Ra2ZrTaO6 (space group R-3m, No. 166) by r2SCAN meta-GGA → formation enthalpy -3.28 eV atom⁻¹
MgGa2SiN4 (space group I-42m, No. 121), Zn_Ga center by derived from HSE06, and from the study of a defect (r2SCAN, against HSE06's band edges) → depth of the dopant acceptor level from the nearest band edge 1.02 eV
Zr2Fe2GeSi(001) slab (space group Pmma, No. 51) by r2SCAN meta-GGA → work function Φ 2.85 eV
YMg2Pd3 (space group Cmmm) by r2SCAN meta-GGA → mean atomic volume 17.8 Å³ per atom
NbMoO4 (space group P21) by r2SCAN+rVV10 → total magnetic moment per atom 0.00 μB/atom
GaS2 (space group P-4m2, No. 115) by optB86b-vdW → total magnetic moment per atom 0.00 μB/atom
MgGeP2 (space group Pca21, No. 29) by HSE06 hybrid DFT → theoretical band gap Eg 2.18 eV; vs measured: MgGeP2 (sphalerite, F-43m): band gap = 2.0 eV
Ti10O19 (space group C2/m, No. 12) by r2SCAN meta-GGA (remark: the magnetic order is undecided) → maximum local magnetic moment 0.32 μB, magnetisation μ0M 0.04 T, magnitude of the spin polarization at the Fermi level 14 %, energy of the lowest non-ferromagnetic order relative to the ferromagnetic state 0.0 meV per magnetic atom
Cu4Hf3S8 (space group P4332) by r2SCAN+rVV10 → K0 83 GPa
Si4P2S5 (space group P42/mcm, No. 132) by r2SCAN meta-GGA → formation enthalpy -0.55 eV atom⁻¹
LaOs2B2 (space group Fddd, No. 70) by r2SCAN+rVV10 → modulus of elasticity in shear 67 GPa, elastic modulus 182 GPa
HoNiSi2 (space group Cmcm) by r2SCAN meta-GGA → mean atomic volume 15.9 Å³ per atom
Ca2Zr3O8 (space group P-1) by HSE06 hybrid DFT → theoretical smallest direct gap 5.67 eV, mass per unit volume 4.59 g/cc, E_compound − E_competing phases 40 meV/atom
B1 RbF by r2SCAN meta-GGA → theoretical band gap Eg 6.37 eV; vs measured: band gap = 10.0 eV (approximate value)
In3AlO6 (space group Pnma) by the study of doping limits (r2SCAN, against HSE06's band edges) → VBM-referenced Fermi energy at the hole-doping limit 1.07 eV, n-type dopability limit below the conduction-band minimum (CBM) -1.26 eV
HgCd2Se2S (space group Cmc21, No. 36) by r2SCAN+rVV10 → mean atomic volume 27.4 Å³ per atom